First-principles data

- monoclinic (P21/c) ZrO$_2$ with Al on 3.12% of cation sites and Cl on 1.56% of anion sites, zero pressure, one Zr$_{31}$AlO$_{63}$Cl SQS: r²SCAN+rVV10 mean Born charge of aluminum 3.37 e, mean Born charge of zirconium 5.28 e, mean Born charge of oxygen -2.64 e, mean Born charge of chlorine -1.15 e